{"compound": "Ag3Mo3O9(AsO4)", "space_group": "P-1", "system": "(01-1) facet", "method": "DFT (r2SCAN)", "ionization potential [eV]": 6.47}
{"compound": "MgSbF5", "space_group": "C2/c", "system": "(010) surface", "method": "DFT (r2SCAN)", "ionization potential [eV]": 7.74}
{"compound": "ErBi2O4I", "space_group": "P4/mmm", "system": "(001) surface", "method": "r2SCAN+rVV10", "remark": "4f levels left out", "ionization potential [eV]": 6.76}
{"compound": "Ho2CF2", "space_group": "P-3m1", "system": "(0001) surface", "method": "r2SCAN+rVV10", "remark": "4f levels left out", "ionization potential [eV]": 4.07}
{"compound": "rock-salt calcium telluride(100) surface", "method": "DFT (r2SCAN)", "ionization potential [eV]": 4.85}
{"compound": "Ag2HgSiSe2S2", "space_group": "Pmn21", "system": "(110) surface", "method": "r2SCAN+rVV10", "ionization potential [eV]": 5.52}
{"compound": "In2Te2S(130) surface", "space_group": "Imm2", "method": "r2SCAN+rVV10", "ionization potential [eV]": 5.94}
{"compound": "Ba4Nb2O9", "space_group": "P-3c1", "system": "(0001) surface", "method": "DFT (r2SCAN)", "ionization potential [eV]": 1.97}
{"compound": "Cd2CP2O6Cl2·5H2O(001) surface", "space_group": "P-1", "method": "r2SCAN+rVV10", "ionization potential [eV]": 6.34}
{"compound": "Y3ScS6(010) surface", "space_group": "Pnnm", "method": "DFT (r2SCAN)", "ionization potential [eV]": 4.56}
{"compound": "MgCd2O3(001) surface", "space_group": "Cmcm", "method": "DFT (r2SCAN)", "ionization potential [eV]": 5.16}
{"compound": "brüggenite (Ca(IO3)2·H2O)", "system": "(100) facet", "method": "DFT (r2SCAN)", "ionization potential [eV]": 6.60}
{"compound": "TlSe-type thallium indium disulfide(110) surface", "space_group": "I4/mcm", "method": "DFT (r2SCAN)", "ionization potential [eV]": 4.91}
{"compound": "orthorhombic distrontium germanide(001) surface", "method": "DFT (r2SCAN)", "ionization potential [eV]": 2.47}
{"compound": "ZnBeO2", "space_group": "Pna21", "system": "(100) surface", "method": "r2SCAN+rVV10", "ionization potential [eV]": 6.45}
{"compound": "Cd3Te2Se(010) surface", "space_group": "Imm2", "method": "r2SCAN+rVV10", "ionization potential [eV]": 5.63}
{"compound": "Ti2VO5", "space_group": "C2/c", "system": "(310) surface", "method": "r2SCAN+U", "ionization potential [eV]": 4.47}
{"compound": "Cs2SiSe4(11-1) surface", "space_group": "C2/m", "method": "DFT (r2SCAN)", "ionization potential [eV]": 4.44}
{"compound": "π-erbium orthoborate(010) surface", "method": "r2SCAN+rVV10", "remark": "4f levels left out", "ionization potential [eV]": 6.51}
{"compound": "GePN3(100) surface", "space_group": "P21", "method": "DFT (r2SCAN)", "ionization potential [eV]": 7.59}
{"compound": "Ga2TiO5(011) surface", "space_group": "Cmcm", "method": "r2SCAN+rVV10", "ionization potential [eV]": 7.09}
{"compound": "ilmenite-type ZnTiO3", "space_group": "R-3", "system": "(0001) surface", "method": "r2SCAN+rVV10", "ionization potential [eV]": 6.61}
{"compound": "lithium tetrachlorogallate(011) surface", "space_group": "P21/c", "method": "DFT (r2SCAN)", "ionization potential [eV]": 8.26}
{"compound": "ordered CdTe0.2Se0.8(11-20) surface", "space_group": "P3m1", "method": "r2SCAN+rVV10", "ionization potential [eV]": 5.74}
{"compound": "ordered Cd0.8Zn0.2S(010) surface", "space_group": "Cmc21", "method": "DFT (r2SCAN)", "ionization potential [eV]": 6.19}
{"compound": "Mg2WO5", "space_group": "Cmcm", "system": "(110) surface", "method": "DFT (r2SCAN)", "ionization potential [eV]": 6.66}
{"compound": "Ca9Pb3O2(01-12) surface", "space_group": "P-3m1", "method": "DFT (r2SCAN)", "ionization potential [eV]": 2.07}
{"compound": "Li2CdTiO4(010) surface", "space_group": "Pmn21", "method": "DFT (r2SCAN)", "ionization potential [eV]": 6.35}
{"compound": "RbAg3Te2", "space_group": "C2/m", "system": "(001) surface", "method": "r2SCAN+rVV10", "ionization potential [eV]": 2.64}
{"compound": "AgMg2GaS4(102) surface", "space_group": "I-42m", "method": "DFT (r2SCAN)", "ionization potential [eV]": 5.87}
{"compound": "PbCu2O2(111) surface", "space_group": "C2/c", "method": "r2SCAN+rVV10", "ionization potential [eV]": 4.46}
{"compound": "tetragonal barium peroxide(001) surface", "space_group": "I4/mmm", "method": "r2SCAN+rVV10", "ionization potential [eV]": 4.64}